Compound & Symmetry & Method & Result \\
\hline
C24H16Br4Cu2FeN8 & #2 & r2SCAN & r2SCAN gap without the coupling 1.85 eV \\
C16H17ClO4 & P-1 & r²SCAN+rVV10 shifted to the HSE06 gap & refractive index at long wavelengths 1.72; electronic permittivity 2.95; refractive index at 589 nm 1.76; birefringence at long wavelengths 0.294; birefringence at 589 nm 0.332; Abbe number 24 \\